DFT results

Ti3Ir2ZnC (space group Fd-3m) by DFT-PBEsol => shear modulus 95 GPa, Young's modulus 251 GPa
InGeSe (space group R-3m) by DFT-HSE06 => calculated least direct gap 0.75 eV, calculated band gap with spin-orbit coupling 0.72 eV
Sc2Hg2O (space group Fd-3m), element: Sc by DFT-PBEsol => field gradient Vzz at Sc -11.41 10²¹ V/m², asymmetry η of the gradient at Sc 0.00, quadrupole coupling of ⁴⁵Sc 60.72 MHz, frequency of ⁴⁵Sc's highest NQR line 13.01 MHz
Rh-Zn compound Rh2Zn3 (space group I4/mmm) by DFT-r2SCAN => density 9.98 g/cm³, energy above competing phases 38 meV/atom, cohesive energy 3.47 eV/atom, states at Fermi level 0.32 per eV per atom
Cu-Hg-Sn compound Cu4HgSn (space group F-43m) by DFT-r2SCAN => formation energy 0.11 eV/atom
NaPrFeAlO6 (space group P21/m) by r2SCANh (remark: 4f moments left out) => largest atomic moment 2.31 μB, magnetisation 0.00 T, lead of parallel spins over the best other order -31 meV per magnetic atom
IrBe5 (space group F-43m) by DFT-r2SCAN => shear modulus 133 GPa, Young's modulus 322 GPa
Th-Rh-Pd compound ThRhPd2 (space group Cmcm) by r2SCAN+rVV10 => volume 17.8 Å³/atom